DFT results

Task: estimate the r2SCAN meta-GGA result for Sb at the Σ11 (332) symmetric tilt grain boundary about [1-10] in bcc Mo (one solute atom per 0.93 nm²) (remark: this method missed its lab check).
Answer: segregation energy at the most stable site, relative to a substitutional site in bulk Mo (negative = favorable segregation) -0.81 eV